Simulation summary

Crystal	Case	Method	Remark	F dissociation energy to interstitial F 5.4 Å into a-SiO2, E_F at the VBM of a-InGaZnO4 [eV]	Binding energy versus interstitial F 5.4 Å into amorphous SiO2, positive if bound, E_F at the center of the a-InGaZnO4 band gap [eV]	E_b(F) referenced to F interstitial 5.4 Å inside a-SiO2, bound > 0, E_F = E_C of a-InGaZnO4 [eV]
missing O atom with F added, near the boundary of amorphous SiO2 on amorphous InGaZnO4 (model 2)	d_int = 0.5 Å (in a-SiO2, from interface #2)	HSE06	one site in one model; includes a wider rearrangement of the stack; not checked against measurements	2.29	3.60	4.26